DFT results

Within r2SCAN meta-GGA, the (111) surface of CsBaBiTeO6 (F-43m) (remark: perhaps lowered by a distortion) is found to have a specific surface energy of 0.6 J/m2.
Within r2SCAN meta-GGA, the (0001) surface of V5Mn4Fe (R-3m) is found to have a specific surface energy of 2.6 J/m2.
Within r2SCAN meta-GGA, the (221) facet of L12 Ni3Ge (Pm-3m, #221) is found to have a specific surface energy of 2.0 J/m2.
The (21-30) facet of ordered Sc3In0.5Ga0.5 (P-6m2, #187) was studied in r2SCAN meta-GGA, where its specific surface energy equals 1.4 J/m2.
The (131) facet of HfTa3Ni2 (Fmm2, #42) (non-spin-polarized) was studied in r2SCAN meta-GGA, where its specific surface energy equals 2.5 J/m2.
The (0001) facet of Si5C5H2 (P-3m1, #164) was studied in r²SCAN+rVV10, where its specific surface energy equals 0.1 J/m2.
Within r²SCAN+rVV10, the (010) surface of GaSeI (Pca21) is found to have a specific surface energy of 0.1 J/m2.
Within r²SCAN+D4, the (21-30) facet of CdP2O6N2H6 (P3, #143) is found to have a specific surface energy of 0.8 J/m2.
The (221) surface of TiPdPt2 (P4/mmm) was studied in r2SCAN meta-GGA, where its specific surface energy equals 2.1 J/m2.
Within r2SCAN meta-GGA, the (02-27) surface of Ti3Al25 (R-3m) is found to have a specific surface energy of 1.1 J/m2.
Within r2SCAN meta-GGA, the (213) facet of TiTaAl2 (I4/mmm, #139) is found to have a specific surface energy of 2.2 J/m2.
The (10-10) facet of Zr2Ga (P63/mmc, #194) was studied in r2SCAN meta-GGA, where its specific surface energy equals 1.9 J/m2.